When Ni5Sn (#12) is calculated with r2SCAN, the avg. NN distance at the Ni site (12 neighbors) is 2.557 Å.
We ran r2SCAN on Ta2Ru2NiCo3 (#12) and found that its avg. NN distance at the Ni site (12 neighbors) is 2.625 Å.
When Ni2AgAu (P2/m) is calculated with r2SCAN, the avg. NN distance at the Ni site (12 neighbors) is 2.720 Å.